Calculated properties

Sn4Cu (space group Ccce) was studied in DFT-PBE, where its density equals 7.297 g/cm3, its nearest-neighbor distance averaged over all atoms equals 2.794 angstrom, its lattice parameter a equals 6.451 angstrom, its unit cell dimension b equals 11.90 angstrom, its unit cell dimension c equals 6.386 angstrom and its Cu-site bond length averaged over the 8 nearest neighbours equals 2.811 angstrom.

Within rev-vdW-DF2, Zr2Si3C3Sn2 (space group P3m1) is found to have a density of 5.433 g/cm3, a nearest-neighbor distance averaged over all atoms of 2.144 angstrom, a lattice parameter a of 3.194 angstrom, a unit cell dimension c of 18.69 angstrom and an avg. 1NN shell distance (Zr site) of 2.845 angstrom.